Computed values

## Ti3WSe3Te5 (P3m1)
TM results
electronic density of states near the Fermi level (within about 0.4 eV): 0.480 states/eV per atom

## Nb2SSeTe2 (P3m1, No. 156), ordered, space group P3m1, 20% unlike pairs
r2SCAN+rVV10 results
electronic density of states near the Fermi level (within about 0.4 eV): 0.705 states/eV per atom
energy relative to the P3m1 ordering with 0% unlike pairs: -1.455 meV per atom

## Ag$_3$BiSe$_4$ (I$\bar{4}$2m)
DFT (r2SCAN) results
V/N: 28 Å³ per atom

## Ru$_2$CuNiAl$_4$ (P4mm)
DFT (PBEsol) results
V/N: 13 Å³ per atom

## Ba$_6$SnO$_8$ (Fm$\bar{3}$m)
B1WC results
calculated electronic band gap: 2.9 eV

## TiNi3 (P63/mmc)
WC results
electronic density of states near the Fermi level (within about 0.2 eV): 0.318 states/eV per atom

## Ca$_2$HfTi$_3$Ir$_4$ (C222)
DFT (PBEsol) results
electronic density of states near the Fermi level (within about 0.2 eV): 0.772 states/eV per atom

## Sr$_4$SeTe$_3$ (Cmmm), +2.4% uniaxial strain along [100], other dimensions held
PBEsol+D3 results
hole conductivity effective mass (directional harmonic mean): 0.378 m₀

## Cd$_4$ZnGaN$_2$ (P$\bar{6}$m2)
DFT (r2SCAN) results
V/N: 17 Å³ per atom

## β-BeO, +3% biaxial strain in the (100) plane, other dimensions held
DFT (PBEsol) results
hole conductivity effective mass (directional harmonic mean): 3.714 m₀
median of the optical transition energies: 13.14 eV
E$_{strain}$: 18.76 meV per atom
average in-plane normal stress (+ tensile, − compressive): 13.66 GPa

## Sr$_6$AlInO$_2$ (Fm$\bar{3}$m), +1.5% biaxial strain in the (001) plane, other dimensions held
DFT (PBEsol) results
calculated electronic band gap: 0.0 eV

## PtAu2AgIn2 (R3m), at 3 GPa
DFT (PBEsol) results
electronic density of states near the Fermi level (within about 0.2 eV): 0.384 states/eV per atom

## Cu3AsS4 (P-43m), -2.4% biaxial strain in the (001) plane
DFT (r2SCAN) results
D$_{calc}$: 4.583 g cm⁻³
mean nearest-neighbour (NN) spacing: 2.258 angstrom
shortest As–X distance (X in the first shell): 2.284 angstrom
distance from As to its farthest first-shell neighbor: 2.284 angstrom
lattice strain perpendicular to the (001) planes: 3.025 %
experimental value: unstrained Cu3AsS4 (enargite, Pmn21): density 4.5 g/cm³

## BaSrY2O5 (P-1), +1.5% biaxial strain in the (001) plane
DFT (r2SCAN) results
lattice parameter a: 6.568 angstrom
b-axis length: 6.622 angstrom
c-axis lattice parameter: 8.154 angstrom
D$_{calc}$: 5.254 g cm⁻³
mean nearest-neighbour (NN) spacing: 2.328 angstrom
shortest Y–X distance (X in the first shell): 2.204 angstrom

## IrCuS4 (P2/m)
r2SCAN+D3(BJ)-ATM+SOC results
ΔH$_f$: -0.4 eV atom⁻¹

## BaNi$_3$ (R$\bar{3}$m), -3% biaxial strain in the (0001) plane
MACE-MPA-0 (machine-learned potential) results
V/N: 19 Å³ per atom

## SiSe (P6$_3$mc)
BEEF-vdW results
calculated electronic band gap: 0.4 eV

## MgZn$_6$S$_6$Se (R3m), -1% biaxial strain in the (0001) plane
PET-OMat-S+D3(BJ) (machine-learned potential) results
E$_{strain}$: 1.763 meV per atom
average in-plane normal stress (+ tensile, − compressive): -1.424 GPa

## orthorhombic SrMoO$_3$, +1.5% uniaxial strain along [001], other dimensions held
hybrid DFT (HSE06) results
calculated electronic band gap: 0.0 eV

## TiW$_3$S$_4$Se$_4$ (P3m1)
GFN1-xTB (tight binding) results
G$_H$: 27.74 GPa
Hill-averaged Young's modulus: 71.42 GPa
second-order elastic constant C$_{11}$: 169.3 GPa
second-order elastic constant C$_{12}$: 32.46 GPa
second-order elastic constant C$_{13}$: 14.42 GPa
second-order elastic constant C$_{33}$: 80.20 GPa

## K$_2$PdMg$_2$Cl$_8$ (C2/m)
DFT (PBEsol) results
remark: doubtful
conduction-band effective mass: 3.26 m₀

## Ti6Mn5Al (Immm)
DFT (PBEsol) results
electronic density of states near the Fermi level (within about 0.4 eV): 1.043 states/eV per atom

## MgHg3S4 (R3m), -1% uniaxial strain along [1-100]
DFT (r2SCAN) results
E$_{strain}$: 0.366 meV per atom
uniaxial stress (+ tensile, − compressive): -0.451 GPa

## In$_5$Ga$_2$NSb$_6$ (R3m)
PET-OMat-S (machine-learned potential) results
frequency of the lowest Γ-point optical mode (negative values denote imaginary frequencies): 13.40 cm-1

## Pb4MnSe4Te (I-4)
hybrid DFT (HSE06) results
calculated electronic band gap: 1.0 eV

## PbH$_4$ (C2/c), at 1 GPa
DD-r2SCANH results
calculated E$_g$^dir: 6.232 eV

## Pb$_4$SnSTe$_4$ (I4/mmm)
PET-OMAD-S (machine-learned potential) results
bulk modulus: 41 GPa

## In$_2$B$_3$N$_4$As (Imm2), +4.5% biaxial strain in the (001) plane, other dimensions held
rev-vdW-DF2 results
E$_{strain}$: 44.52 meV per atom
average in-plane normal stress (+ tensile, − compressive): 12.57 GPa

## Zr2TiPd2Ni2As4 (Pm), -3% biaxial strain in the (001) plane
DFT (PBEsol) results
E$_{strain}$: 24.65 meV per atom
average in-plane normal stress (+ tensile, − compressive): -8.336 GPa

## Y6Al2O (Fm-3m)
hybrid DFT (HSE06) results
calculated electronic band gap: 0.0 eV

## WCo$_3$ (P$\bar{6}$m2)
DFT (LDA) results
calculated electronic band gap: 0.0 eV

## chalcopyrite MgGeAs$_2$, +2.4% biaxial strain in the (100) plane
DFT (LDA) results
hole conductivity effective mass (directional harmonic mean): 0.113 m₀